First-principles data

According to rev-vdW-DF2, the Al(CH3)Cl adsorbate on Mo(321) (remark: some starts fell apart, so it may be short-lived) has a closest Al(ads)–Mo(surf) contact of 2.60 angstrom, a closest C(ads)–Mo(surf) contact of 2.54 angstrom, a closest Cl(ads)–Mo(surf) contact of 2.66 angstrom, an intra-adsorbate Al–C bond length of 2.06 angstrom, a d_max(C-H) within the adsorbate of 1.12 angstrom and an intra-adsorbate Al–Cl bond length of 2.34 angstrom.